{"compound": "trigonal Mg₅HgS₄Te₂", "space_group": "P3m1", "method": "WC", "volume [Å³/atom]": 26}
{"compound": "orthorhombic GaAl₄As₄Sb", "space_group": "Imm2", "system": "+0.75% biaxial strain in the (001) plane", "method": "HSE", "lattice constant a [Å]": 4.115, "lattice constant b [Å]": 4.115, "lattice constant c [Å]": 28.52, "density [g/cm³]": 4.120, "mean distance to the nearest neighbour [Å]": 2.490, "shortest distance from As to its first shell of neighbours [Å]": 2.474}
{"compound": "trigonal Co₃CuMg₂", "space_group": "P3m1", "system": "at 4.5 GPa", "method": "GAM", "volume [Å³/atom]": 13}
{"compound": "orthorhombic MgBeZn₂Se₄", "space_group": "Aem2", "method": "r²SCAN", "volume [Å³/atom]": 22}
{"compound": "hexagonal In₂HfC", "space_group": "P6₃/mmc", "method": "GGA-PBEsol", "remark": "without LO-TO splitting", "top optical phonon [cm-1]": 399}
{"compound": "hexagonal HfWSi", "space_group": "P-62m", "method": "r2SCAN+rVV10", "remark": "doubtful: it includes the strain energy of another functional's geometry", "energy of formation [eV/atom]": -0.6}
{"compound": "trigonal TiMnTe₄", "space_group": "P-3m1", "system": "+3% biaxial strain in the (0001) plane", "method": "PBEsol+DMFT", "largest lasting moment of a d shell in the paramagnet [μB]": 3.062, "largest instantaneous moment of a d shell [μB]": 3.298}
{"compound": "triclinic Pd₁₀SeS₇", "space_group": "P1", "system": "-1% uniaxial strain along [010]", "method": "r²SCAN", "density of states within about 0.4 eV of the Fermi level [states/eV per atom]": 0.417, "energy relative to the unstrained cell [meV/atom]": 0.499, "uniaxial stress, positive in tension [GPa]": -0.930}